Simulation summary

Q: What does PBE0-D3(BJ)//ωB97X-D3(BJ) give for gaseous Cr(CO)4⁺ (sextet, cation of: tetracarbonylchromium) (remark: a ground state's spin is unsure)?
A: The ΔE<sub>elec</sub> (quartet − sextet) is -0.09 eV.

Task: estimate the PBE0-D3(BJ)//ωB97X-D3(BJ) result for gaseous FeS⁺ (sextet, cation of: iron monosulfide) (remark: the quartet is spin-contaminated, so the true gap may differ much; a ground state's spin is unsure).
Answer: ΔE<sub>elec</sub> (quartet − sextet) 0.22 eV

Q: What does B2GP-PLYP-D3(BJ)//ωB97X-D3(BJ) give for gaseous Fe(OH) (name: hydroxoiron) (remark: the quartet is spin-contaminated, so the true gap may differ much; a ground state's spin is unsure)?
A: The ΔE<sub>elec</sub> (quartet − sextet) is 0.27 eV.

Task: estimate the PBE0-D3(BJ)//ωB97X-D3(BJ) result for gaseous Re(NH2)⁻ (sextet, anion of: amidorhenium) (remark: a structure keeps a stray imaginary mode).
Answer: ΔE<sub>elec</sub> (quartet − sextet) 0.50 eV